r2SCAN+U gives the yttrium molybdenum oxide Y₂MoO₅ (space group Pnma, no. 62) an E_form of -3.24 eV atom⁻¹.
r²SCAN predicts that the sodium osmium oxide Na₅OsO₆ (space group C2/m, no. 12) has an E_form of -1.62 eV atom⁻¹.
r²SCAN predicts that MgPtTeO6 (space group P-31c) has an E_form of -1.40 eV atom⁻¹.
r²SCAN predicts that AgAsTeO₆ (space group P3̄1c, no. 163) has an E_form of -0.99 eV atom⁻¹.
r²SCAN gives 6H-barium metatitanate an E_form of -3.40 eV atom⁻¹. Experimentally, BaTiO3 (P4mm) has a formation enthalpy of -394.8 kcal/mol, or -3.424 eV/atom.
r²SCAN predicts that the barium ruthenium iridium oxide BaRuIrO₆ (space group P312, no. 149) has an E_form of -1.53 eV atom⁻¹.
r²SCAN predicts that AgZnGaS3 (space group Cm) has an E_form of -0.73 eV atom⁻¹.
r²SCAN gives the titanium nickel aluminum carbide Ti₃NiAl₂C (space group Fd3̄m, no. 227) an E_form of -0.75 eV atom⁻¹.
r²SCAN gives NaH₂PO₄·H₂O (space group Pna2₁, no. 33) an E_form of -1.68 eV atom⁻¹. As measured, NaH2PO4·H2O (Pna21) has a formation enthalpy of -438.1 kcal/mol for NaH2PO4(H2O) (298 K).
r²SCAN predicts that titanium tin carbide MAX phase (space group P6₃/mmc, no. 194) has an E_form of -0.80 eV atom⁻¹.
r2SCAN+rVV10 gives the magnesium cadmium telluride MgCdTe₂ (space group Pm, no. 6) an E_form of -0.70 eV atom⁻¹.
r2SCAN+rVV10 predicts that BaLaAgSe₂S (space group Cmcm, no. 63) has an E_form of -1.91 eV atom⁻¹.
r²SCAN predicts that CsTa₃O₆(SeO₃)₂ (space group P3̄m1, no. 164) has an E_form of -2.32 eV atom⁻¹.
r2SCAN+U gives the lanthanum copper iron oxide La₂CuFeO₆ (space group R3̄, no. 148) an E_form of -2.60 eV atom⁻¹.
r²SCAN predicts that the lithium dysprosium sulfide LiDyS₂ (space group R3̄m, no. 166) has an E_form of -2.13 eV atom⁻¹.
r²SCAN predicts that the ytterbium nickel silicide YbNiSi₂ (space group Cmcm, no. 63) has an E_form of -0.76 eV atom⁻¹.
r²SCAN gives YNbO₂(TeO₃)₂ (space group Cmce, no. 64) an E_form of -2.27 eV atom⁻¹.
r²SCAN predicts that NaCl-type zinc monoselenide has an E_form of -0.53 eV atom⁻¹. Measurements on ZnSe (α, F-43m) find a formation enthalpy of -170.5 kJ/mol (298.15 K, third-law evaluation, transpiration vapour pressure).
r²SCAN gives the magnesium nickel silicide MgNi₆Si₆ (space group P6/mmm, no. 191) an E_form of -0.40 eV atom⁻¹.
r²SCAN gives IrSbP (space group P2₁/c, no. 14) an E_form of -0.64 eV atom⁻¹.
r²SCAN predicts that NaNd3GeS7 (space group P63) has an E_form of -1.80 eV atom⁻¹.
r2SCAN+rVV10 gives Sn₂SeS (space group P2₁/m, no. 11) an E_form of -0.50 eV atom⁻¹.
r2SCAN+rVV10 gives α-NaFeO2-type potassium bismuth disulfide an E_form of -0.95 eV atom⁻¹.
r2SCAN+rVV10 gives tetragonal double perovskite Cs₂AgAuCl₆ an E_form of -1.38 eV atom⁻¹.
r²SCAN predicts that rutile magnesium difluoride has an E_form of -3.83 eV atom⁻¹. Experimentally, it has a formation enthalpy of -1127.7 kJ/mol (298 K).
r²SCAN gives barium zinc orthosilicate (space group P6₃, no. 173) an E_form of -2.79 eV atom⁻¹.
r2SCAN+rVV10 gives Mg4Te3Se (space group R3m) an E_form of -1.11 eV atom⁻¹.
r²SCAN predicts that LiLa₂HO₃ (space group Immm, no. 71) has an E_form of -2.79 eV atom⁻¹.
r²SCAN predicts that the vanadium ruthenium arsenide VRuAs (space group F4̄3m, no. 216) has an E_form of -0.46 eV atom⁻¹.
r2SCAN+rVV10 predicts that the magnesium mercury selenide MgHg₃Se₄ (space group P4̄3m, no. 215) has an E_form of -0.52 eV atom⁻¹.
r²SCAN gives Ba2N2F (space group C2/c) an E_form of -1.71 eV atom⁻¹.
r²SCAN gives Rb2SrP2O7 (space group C2/c) an E_form of -2.72 eV atom⁻¹.